Calculated properties

[r²SCAN] Ca4DyO(BO3)3 (Cm): vibrational free energy at 50 K = 86 meV/atom, vibrational free energy at 100 K = 85 meV/atom, vibrational free energy at 200 K = 76 meV/atom, vibrational free energy at 298 K = 61 meV/atom, vibrational free energy at 600 K = -19 meV/atom, vibrational free energy at 1000 K = -176 meV/atom
[r²SCAN] Ba3Ga2Ge4O14 (P321): vibrational free energy at 50 K = 67 meV/atom, vibrational free energy at 100 K = 65 meV/atom, vibrational free energy at 200 K = 55 meV/atom, vibrational free energy at 298 K = 37 meV/atom, vibrational free energy at 600 K = -54 meV/atom, vibrational free energy at 1000 K = -229 meV/atom